First-principles data

According to r2SCAN+U, Cu2Co3Mn3O16 (No. 8) has a volume of 10.1 Å³/atom.